Calculated properties

formula; system; method; mean bond length from Ta to the ligand's carbonyl O [Å]; average Ta–OH bond length [Å]; number of solute–H···OH₂ hydrogen bonds to the outer waters; number of solute–outer water hydrogen bonds with the solute as acceptor
aqueous [Ta(CH4N2O)(OH)5]; "octahedral, singlet, ligand bound by 1 carbonyl O; ligand, in any protonation state: urea"; B3LYP-D4/C-PCM with 12 explicit outer waters; 2.221; 1.972; 5; 5